monoclinic Si3GeO8 in C2 by rigid-ion Morse (force field) => average volume per atom 14.5 Å3/atom